{"compound": "titanium ruthenium bismuth oxide (TiRuBi2O8)", "space_group": "#38", "method": "LDA", "remark": "doubtful: it includes the strain energy of another functional's geometry", "alloy formation enthalpy from the Cmcm parent compounds RuBiO4 and TiBiO4 [meV per atom]": -47.10}